According to PET-OMAD-S (machine-learned potential), Ag2CdSiSTe3 in Cm has a bulk modulus B of 46 GPa. At the vdW-DF3-opt2 level, AlKRbF$_5$ in Pmmm shows a bulk modulus B of 30 GPa. At the PBEsol level, Cu2NiSiS4 in I-42m (remark: not the ground state) shows a bulk modulus B of 95 GPa. At the PET-OMat-S (machine-learned potential) level, Bi$_3$Cs$_3$Te$_2$SSe$_3$ in Cm shows a bulk modulus B of 27 GPa. At the PBEsol level, BSiPN$_4$ in R3 shows a bulk modulus B of 213 GPa. At the PBEsol level, Mn5Ni in P-62m shows a bulk modulus B of 303 GPa. At the HSE06 level, SrIrGe2 in R-3m shows a bulk modulus B of 86 GPa. According to MACE-MPA-0 (machine-learned potential), Cd$_3$Be$_2$Se$_5$ in R3m has a bulk modulus B of 53 GPa. According to PBEsol, MoLi$_2$NaF$_6$ in R$\bar{3}$ has a bulk modulus B of 55 GPa. At the PET-OMAD-S (machine-learned potential) level, RbKCd2P2 in P-3m1 shows a bulk modulus B of 31 GPa. According to PET-MAD-S 1.6 (machine-learned potential), Ag3Au3TaNbS8 in C222 has a bulk modulus B of 27 GPa. According to PET-OMAD-S (machine-learned potential), PtNiTi$_2$Ge$_2$ in P$\bar{4}$m2 has a bulk modulus B of 152 GPa. At the PBEsol level, YLiTe$_2$ in P3m1 shows a bulk modulus B of 31 GPa. At the PBEsol level, Al$_3$Co$_2$Ag in P4/mmm shows a bulk modulus B of 151 GPa. At the PET-MAD-S 1.6 (machine-learned potential) level, SiSnGe2O8 in Imm2 shows a bulk modulus B of 241 GPa. According to PBEsol, Y6AsPSe4 in C2/m has a bulk modulus B of 86 GPa.